Simulation summary

Formula, Space group, System, Functional, Remark, Result
LaAg4Sn, F-43m, "neutral La vacancy, 24-atom cell, from the pure elements", HSE06, doubtful: it includes the strain energy of another functional's geometry, energy of formation 1.44 eV
CsAsF4 (cesium tetrafluoroarsenate(III)), No. 5, -, r2SCAN, -, electron effective mass m* 1.35 m0
Bi2Sb2SeTe5, No. 44, -, r2SCAN, -, D(E) averaged from about 0.4 eV below to about 0.4 eV above E_F 0.540 states/eV per atom
Sc3PdGa2 (101) surface, No. 123, 12.6 Å slab, MS0, -, vacuum work function 3.39 eV
Tl2Cu2HfSe4, C2/m, "(010) surface, 7.7 Å film", LDA, -, VBM depth below vacuum 5.28 eV
CsCaI3 (cesium calcium iodide), No. 167, -, PBEsol+D3, doubtful: it includes the strain energy of another functional's geometry, formation enthalpy -2.12 eV per atom
Sc6AgTe2, No. 189, "neutral Ag antisite on the Sc site (Ag_Sc) (4-fold site), relative to the pure elements, supercell of 27 atoms", MACE-MPA-0 (machine-learned potential), -, energy of formation 0.42 eV
In3PAs2, No. 156, "neutral In vacancy (V_In) (site 3 of 6), 48-atom simulation cell", HSE06, doubtful, M_tot per cell 1 μB